Compound & System & Theory & Remark & Result \\
\hline
substrate-free ultrathin film of anatase-type TiO$_{2}$ (parent space group I41/amd, (101) orientation, 6 cation layers) & 2x1 cell, bare film, Ca-doped at 1 Ti sites with 1 O vacancy, cell area 39 Å², dopants in the 2nd cation layer & r2SCAN+rVV10 & not checked against measurements & solution energy (taking up rock-salt CaO and giving off rutile TiO2) 1.493 eV per Ca; change in the vacuum level difference across the slab relative to the undoped slab (surface closer to the dopants minus surface farther away) -0.04 eV \\
a free-standing (001) film of 6 cation layers cut from polar orthorhombic (Pca21) ZrO2 & polar axis c, 1×2 cell, with 2 × (OH⁻ added on the positive face and H⁺ added on the negative face), doped with 1 Ca for Zr and 1 O vacancy per 53 Å² cell, dopants in the outermost cation layer at the polarization's positive face & LDA on r2SCAN+rVV10 geometries & not checked against measurements; the doped film is only metastable & incorporation energy per Ca dopant from rocksalt CaO, with monoclinic ZrO$_{2}$ as by-product -0.463 eV per Ca \\
a free-standing (100) film of 6 cation layers cut from polar orthorhombic (Pca21) HfO2 & polar axis c, 1×2 cell, bare, doped with 1 Ca for Hf and 1 O vacancy per 51 Å² cell, dopants in the middle layers & PBEsol on r2SCAN+rVV10 geometries & not checked against measurements; the doped film is only metastable; includes a rearrangement of a face & incorporation energy per Ca dopant from rocksalt CaO, with monoclinic HfO$_{2}$ as by-product 1.151 eV per Ca; vacuum-level step change abs(ΔE$_{vac}$(doped) − ΔE$_{vac}$(undoped)) 0.48 eV \\